According to r2SCAN-D4//ωB97X-D3(BJ), the gas-phase dissociative ionization e⁻ + Si(vinyl)F3 → Si(vinyl)F2⁺ + F + 2 e⁻ (remark: not checked against measurements) has a thermochemical threshold energy at 0 K of 14.40 eV.